| Crystal | Functional | Remark | Result |
|---|---|---|---|
| melt-quenched amorphous Zr₂₉Hf₄.₃O₆₆.₇ | r²SCAN+rVV10 | a learned potential made the glass; this method failed its lab check; its conductivities tend to be low | vibrational thermal conductivity at 100 K in the Allen–Feldman model 0.499 W/m·K; vibrational thermal conductivity at 150 K in the Allen–Feldman model 0.715 W/m·K; vibrational thermal conductivity at 200 K in the Allen–Feldman model 0.868 W/m·K; vibrational thermal conductivity at 250 K in the Allen–Feldman model 0.975 W/m·K; vibrational thermal conductivity at 400 K in the Allen–Feldman model 1.14 W/m·K; vibrational thermal conductivity at 500 K in the Allen–Feldman model 1.19 W/m·K |
| melt-quenched amorphous In–Ga–Zn–Sn–O (21.5 at.% In, 8.5 at.% Ga, 6.5 at.% Zn, 4 at.% Sn and 59.5 at.% O) | r²SCAN+rVV10 | a learned potential made the glass; this method failed its lab check; its conductivities tend to be low | vibrational thermal conductivity at 600 K in the Allen–Feldman model 0.905 W/m·K |
| amorphous Zn63In37 oxide | r²SCAN+rVV10 | a learned potential made the glass; this method failed its lab check; its conductivities tend to be low | vibrational thermal conductivity at 100 K in the Allen–Feldman model 0.451 W/m·K; vibrational thermal conductivity at 150 K in the Allen–Feldman model 0.574 W/m·K; vibrational thermal conductivity at 200 K in the Allen–Feldman model 0.656 W/m·K; vibrational thermal conductivity at 250 K in the Allen–Feldman model 0.710 W/m·K; vibrational thermal conductivity at 400 K in the Allen–Feldman model 0.791 W/m·K; vibrational thermal conductivity at 500 K in the Allen–Feldman model 0.815 W/m·K |
| melt-quenched amorphous Si–Sr–K–O (24.7 at.% Si, 8.2 at.% Sr, 6.3 at.% K and 60.8 at.% O) | r²SCAN+rVV10 | a learned potential made the glass; this method failed its lab check; its conductivities tend to be low | vibrational thermal conductivity at 100 K in the Allen–Feldman model 0.375 W/m·K; vibrational thermal conductivity at 150 K in the Allen–Feldman model 0.479 W/m·K; vibrational thermal conductivity at 200 K in the Allen–Feldman model 0.551 W/m·K; vibrational thermal conductivity at 250 K in the Allen–Feldman model 0.602 W/m·K; vibrational thermal conductivity at 400 K in the Allen–Feldman model 0.697 W/m·K; vibrational thermal conductivity at 500 K in the Allen–Feldman model 0.733 W/m·K |
| amorphous Sb39Te61 | r²SCAN+rVV10 | a learned potential made the glass; this method failed its lab check; its conductivities tend to be low | vibrational thermal conductivity at 600 K in the Allen–Feldman model 0.163 W/m·K |
| melt-quenched amorphous Zr–Sc–O–N (34.1 at.% Zr, 5.1 at.% Sc, 31 at.% O and 29.8 at.% N) | r²SCAN+rVV10 | a learned potential made the glass; this method failed its lab check; its conductivities tend to be low | vibrational thermal conductivity at 100 K in the Allen–Feldman model 0.493 W/m·K; vibrational thermal conductivity at 150 K in the Allen–Feldman model 0.690 W/m·K; vibrational thermal conductivity at 200 K in the Allen–Feldman model 0.828 W/m·K; vibrational thermal conductivity at 250 K in the Allen–Feldman model 0.923 W/m·K; vibrational thermal conductivity at 400 K in the Allen–Feldman model 1.07 W/m·K; vibrational thermal conductivity at 500 K in the Allen–Feldman model 1.12 W/m·K |
| amorphous Hf58Sr42 oxide | r²SCAN+rVV10 | a learned potential made the glass; this method failed its lab check; its conductivities tend to be low | vibrational thermal conductivity at 600 K in the Allen–Feldman model 0.754 W/m·K |
| amorphous Ti68Nb18Al14 oxide | r²SCAN+rVV10 | a learned potential made the glass; this method failed its lab check; its conductivities tend to be low | vibrational thermal conductivity at 600 K in the Allen–Feldman model 1.36 W/m·K |
| melt-quenched amorphous Zr–La–Ti–O (18.8 at.% Zr, 9.4 at.% La, 6.6 at.% Ti and 65.1 at.% O) | r²SCAN+rVV10 | a learned potential made the glass; this method failed its lab check; its conductivities tend to be low | vibrational thermal conductivity at 600 K in the Allen–Feldman model 1.01 W/m·K |
| amorphous Ge37Si18Se45 | r²SCAN+rVV10 | a learned potential made the glass; this method failed its lab check; its conductivities tend to be low | vibrational thermal conductivity at 600 K in the Allen–Feldman model 0.202 W/m·K |
| melt-quenched amorphous Si–Al–O–N (31.9 at.% Si, 7.5 at.% Al, 31.5 at.% O and 29.1 at.% N) | r²SCAN+rVV10 | a learned potential made the glass; this method failed its lab check; its conductivities tend to be low | vibrational thermal conductivity at 600 K in the Allen–Feldman model 1.52 W/m·K |
| melt-quenched amorphous Ca–O–Al–Ba–Y–B–Mg (16.6 at.% Ca, 55.7 at.% O, 18 at.% Al, 3 at.% Ba, 1.5 at.% Y, 3.2 at.% B and 2 at.% Mg) | r²SCAN+rVV10 | a learned potential made the glass; this method failed its lab check; its conductivities tend to be low | vibrational thermal conductivity at 100 K in the Allen–Feldman model 0.459 W/m·K; vibrational thermal conductivity at 150 K in the Allen–Feldman model 0.642 W/m·K; vibrational thermal conductivity at 200 K in the Allen–Feldman model 0.762 W/m·K; vibrational thermal conductivity at 250 K in the Allen–Feldman model 0.841 W/m·K; vibrational thermal conductivity at 400 K in the Allen–Feldman model 0.963 W/m·K; vibrational thermal conductivity at 500 K in the Allen–Feldman model 1.00 W/m·K |